Computed values

V₂RuIr (Immm, orthorhombic) | r2SCAN meta-GGA | field gradient Vzz (Ir) 3.76 ×10²¹ V/m² | field gradient's asymmetry (Ir) 0.35 | quadrupole coupling size (Ir) 74.3 MHz | highest NQR line (Ir) 37.9 MHz
Ba8Au2In3 (Cmmm) | r2SCAN meta-GGA | field gradient Vzz (Au) 5.22 ×10²¹ V/m² | field gradient's asymmetry (Au) 0.19 | quadrupole coupling size (Au) 69.0 MHz | highest NQR line (Au) 34.7 MHz
Mg4AgAu2 (R-3m) | r2SCAN meta-GGA | field gradient Vzz (Au) 1.77 ×10²¹ V/m² | field gradient's asymmetry (Au) 0.00 | quadrupole coupling size (Au) 23.4 MHz | highest NQR line (Au) 11.7 MHz
U2Pt2Sn (P42/mnm) | r2SCAN meta-GGA | field gradient Vzz (Pt) 28.9 ×10²¹ V/m² | field gradient's asymmetry (Pt) 0.00
La₆IrS₅ (C2/m, monoclinic) | r²SCAN+rVV10 | field gradient Vzz (Ir) 3.23 ×10²¹ V/m² | field gradient's asymmetry (Ir) 0.94 | quadrupole coupling size (Ir) 63.8 MHz | highest NQR line (Ir) 36.3 MHz
Y₃IrPd₂Al₃ (P6̄2m, hexagonal) | r2SCAN meta-GGA | field gradient Vzz (Ir) -21.4 ×10²¹ V/m² | field gradient's asymmetry (Ir) 0.00 | quadrupole coupling size (Ir) 422 MHz | highest NQR line (Ir) 211 MHz
LiSr₃AuO₆ (R3̄c, rhombohedral) | r2SCAN meta-GGA | field gradient Vzz (Au) -1.32 ×10²¹ V/m² | field gradient's asymmetry (Au) 0.00 | quadrupole coupling size (Au) 17.4 MHz | highest NQR line (Au) 8.71 MHz
YAuS2 (C2/c) | r²SCAN+rVV10 | field gradient Vzz (Au) -48.2 ×10²¹ V/m² | field gradient's asymmetry (Au) 0.11 | quadrupole coupling size (Au) 637 MHz | highest NQR line (Au) 319 MHz
Sc2MgPt4Al (P4/mmm) | r2SCAN meta-GGA | field gradient Vzz (Pt) 8.81 ×10²¹ V/m² | field gradient's asymmetry (Pt) 0.87
CaIrZn₁₁ (C2/m, monoclinic) | r2SCAN meta-GGA | field gradient Vzz (Ir) -1.73 ×10²¹ V/m² | field gradient's asymmetry (Ir) 0.50
Cu₃Au₃Ga (P6₃/m, hexagonal) | r2SCAN meta-GGA | field gradient Vzz (Au) 3.92 ×10²¹ V/m² | field gradient's asymmetry (Au) 0.85
CaIrGe2Si (I4mm) | r2SCAN meta-GGA | field gradient Vzz (Ir) -3.35 ×10²¹ V/m² | field gradient's asymmetry (Ir) 0.00
La₈CoRh₂Au (P2/m, monoclinic) | r2SCAN meta-GGA | field gradient Vzz (Au) -24.2 ×10²¹ V/m² | field gradient's asymmetry (Au) 0.91 | quadrupole coupling size (Au) 320 MHz | highest NQR line (Au) 181 MHz
YAu₂Si₂ (I4/mmm, tetragonal) | r2SCAN meta-GGA | field gradient Vzz (Y) 0.03 ×10²¹ V/m² | field gradient Vzz (Au) -12.2 ×10²¹ V/m² | field gradient's asymmetry (Au) 0.00 | quadrupole coupling size (Au) 162 MHz | highest NQR line (Au) 80.9 MHz | field gradient Vzz (Si) -0.09 ×10²¹ V/m²
Y₄Pt (I4/m, tetragonal) | r2SCAN meta-GGA | field gradient Vzz (Y) 4.06 ×10²¹ V/m² | field gradient's asymmetry (Y) 0.16 | field gradient Vzz (Pt) 7.86 ×10²¹ V/m² | field gradient's asymmetry (Pt) 0.00
Au₂SnAs (R3̄m, rhombohedral) | r2SCAN meta-GGA | field gradient Vzz (Au) 0.73 ×10²¹ V/m² | field gradient's asymmetry (Au) 0.00 | quadrupole coupling size (Au) 9.61 MHz | highest NQR line (Au) 4.81 MHz
KHg₂SeBr₈ (P1̄, triclinic) | r²SCAN+rVV10 | field gradient Vzz (Hg) -50.7 ×10²¹ V/m² | field gradient's asymmetry (Hg) 0.07
Rb4AuCl3 (Cmmm) | r²SCAN+rVV10 | field gradient Vzz (Au) -1.04 ×10²¹ V/m² | field gradient's asymmetry (Au) 0.88 | quadrupole coupling size (Au) 13.8 MHz | highest NQR line (Au) 7.71 MHz
La₅Pt₂Sn (I4/mcm, tetragonal) | r2SCAN meta-GGA | field gradient Vzz (Pt) -8.28 ×10²¹ V/m² | field gradient's asymmetry (Pt) 0.67
HgBrCl (P2₁/m, monoclinic) | r²SCAN+rVV10 | field gradient Vzz (Hg) -45.5 ×10²¹ V/m² | field gradient's asymmetry (Hg) 0.02 | quadrupole coupling size (Hg) 425 MHz | highest NQR line (Hg) 213 MHz
CaEu2IrO6 (P21/c) | r2SCAN meta-GGA | field gradient Vzz (Ir) -10.9 ×10²¹ V/m² | field gradient's asymmetry (Ir) 0.36
Ir₂SnSi₂ (I4/mmm, tetragonal) | r2SCAN meta-GGA | field gradient Vzz (Ir) -17.0 ×10²¹ V/m² | field gradient's asymmetry (Ir) 0.00 | quadrupole coupling size (Ir) 336 MHz | highest NQR line (Ir) 168 MHz
BaMgAuGa₂ (Imm2, orthorhombic) | r2SCAN meta-GGA | field gradient Vzz (Au) 22.1 ×10²¹ V/m² | field gradient's asymmetry (Au) 0.16 | quadrupole coupling size (Au) 292 MHz | highest NQR line (Au) 147 MHz
HfFePt₂ (P4/mmm, tetragonal) | r2SCAN meta-GGA | field gradient Vzz (Hf) -4.73 ×10²¹ V/m² | quadrupole coupling size (Hf) 385 MHz | highest NQR line (Hf) 82.6 MHz
PdIrSbO₆ (P3̄1c, trigonal) | r2SCAN meta-GGA | field gradient Vzz (Ir) 3.31 ×10²¹ V/m² | field gradient's asymmetry (Ir) 0.00 | quadrupole coupling size (Ir) 65.2 MHz | highest NQR line (Ir) 32.6 MHz
CaNiPtGe₂ (I4̄m2, tetragonal) | r2SCAN meta-GGA | field gradient Vzz (Pt) -0.56 ×10²¹ V/m² | field gradient's asymmetry (Pt) 0.00 | field gradient's asymmetry (Ge) 0.14
Mg₃Rh₂IrIn₃ (P6̄2m, hexagonal) | r2SCAN meta-GGA | field gradient Vzz (Ir) -2.67 ×10²¹ V/m² | field gradient's asymmetry (Ir) 0.00
Pb₄HgCl₈ (C2/m, monoclinic) | r²SCAN+rVV10 | field gradient Vzz (Hg) -7.49 ×10²¹ V/m² | field gradient's asymmetry (Hg) 0.60 | quadrupole coupling size (Hg) 70.1 MHz | highest NQR line (Hg) 37.1 MHz
Au₂RhIn (P4/mmm, tetragonal) | r2SCAN meta-GGA | field gradient Vzz (Au) 14.9 ×10²¹ V/m² | field gradient's asymmetry (Au) 0.91 | quadrupole coupling size (Au) 197 MHz | highest NQR line (Au) 111 MHz
Sr₅Mg₄In₄ (I4/m, tetragonal) | r2SCAN meta-GGA | field gradient Vzz (Mg) 1.17 ×10²¹ V/m² | field gradient's asymmetry (Mg) 0.03 | quadrupole coupling size (Mg) 5.62 MHz | highest NQR line (Mg) 1.69 MHz | field gradient Vzz (In) 4.79 ×10²¹ V/m² | field gradient's asymmetry (In) 0.52
YAuO₂ (P6₃/mmc, hexagonal) | r2SCAN meta-GGA | field gradient Vzz (Au) -37.0 ×10²¹ V/m² | field gradient's asymmetry (Au) 0.00 | quadrupole coupling size (Au) 490 MHz | highest NQR line (Au) 245 MHz
La₂PtGe₂ (C2/m, monoclinic) | r2SCAN meta-GGA | field gradient Vzz (Pt) 41.4 ×10²¹ V/m² | field gradient's asymmetry (Pt) 0.14